r2SCAN+rVV10 run on hexagonal CaTa4O11 (11-22) on trigonal BaMg2As2 (10-11) finished: separation work = 0.88 J/m², smallest cross-interface atomic separation = 1.95 Å, interface dipole potential = 0.93 eV
r2SCAN+rVV10 with HSE06 band edges run on monoclinic ZrSe3 (001) on an orthorhombic AgCuS (010) substrate finished: ΔEv (ZrSe3 relative to AgCuS) = -0.20 eV, ΔEc (ZrSe3 relative to AgCuS) = -0.38 eV
r²SCAN run on HfIr3 on Si(111) finished: energy per unit interface area = -0.10 J/m²
r2SCAN+rVV10 run on cubic GaP (110) on orthorhombic SrN6 (001) finished: separation work = 0.57 J/m², smallest cross-interface atomic separation = 2.09 Å, interface dipole potential = 0.11 eV
r²SCAN run on (100)-oriented NiSi contact on (111)-oriented silicon, with tellurium substituted for silicon at the interface, incorporated dose: 1.3x10^14 at/cm2 (remark: an idealized interface; this method failed its lab check) finished: electron barrier change due to interface doping, ΦBn(doped) − ΦBn(clean) = 0.01 eV
HSE06 with r2SCAN's spin-orbit shift run on vertical ZrSe3/Cu2WS4 heterostructure of monolayers finished: calculated band gap Eg of Cu2WS4 = 2.485 eV, calculated band gap Eg of ZrSe3 = 1.222 eV
r2SCAN+rVV10 with HSE06 band edges run on orthorhombic Sr3GeO (100) on a half-Heusler NbFeSb (110) substrate finished: ΔEv (Sr3GeO relative to NbFeSb) = 0.51 eV, ΔEc (Sr3GeO relative to NbFeSb) = -0.09 eV
r2SCAN with HSE06 band edges run on crystalline BeNi in contact with a-Al2O3 (remark: a learned potential made the glass; doubtful) finished: Schottky barrier Φp = 4.106 eV
r2SCAN+rVV10 run on P4mm PbTiO3(100) on R-3m RbLuSe2(11-20) finished: separation work = 0.93 J/m², smallest cross-interface atomic separation = 2.12 Å, interface dipole potential = -0.22 eV
r2SCAN+rVV10 run on rhombohedral Th3N4 (0001) on orthorhombic SiSe2 (100) finished: separation work = 0.21 J/m², smallest cross-interface atomic separation = 3.30 Å, interface dipole potential = 0.26 eV
r2SCAN+rVV10 run on trigonal TiSe2 (0001) on rhombohedral LaSb5O12 (10-11) (remark: this method failed a lab check: work of separation) finished: separation work = 0.17 J/m²
r²SCAN run on InGaP2 (110)/YNi interface finished: energy per unit interface area = -1.56 J/m²